Computed values

tetragonal CrPt7 (I4/mmm) (uniaxially strained by +3% along [001], zero transverse strain) was studied in PBEsol, where its N(E) within ~0.2 eV of EF equals 1.425 states/eV per atom, its spin polarization near the Fermi level equals 33.85 %, its maximum local spin moment equals 2.515 μ_B and its uniaxial stress (+ tensile, − compressive) equals 10.27 GPa. MnFe2Co (I4/mmm) was studied in MEAM (force field), where its mean atomic volume equals 11.7 Å³/atom. ScSbTe3 (Cmc21) was studied in r²SCAN+rVV10, where its effective mass of electrons equals 0.30 m_0. HgF (I4/mmm) (at 1.5 GPa) was studied in HSE06+D3, where its computed direct band gap equals 3.607 eV. BaFePdP2 (F222) was studied in PBEsol, where its net spin moment equals 0.00 μB per atom. Within PBEsol, tetragonal Ag2Al4IrPt (P4mm) is found to have a mean atomic volume of 15.0 Å³/atom. Within r2SCAN, monoclinic Ca2O8SnTi2 (C2/m) is found to have a computed direct band gap of 3.590 eV. Within r2SCAN, AgGaSeSO8 (C2/m) (C2/m order with 100% unlike pairs) is found to have a mean atomic volume of 12.9 Å³/atom.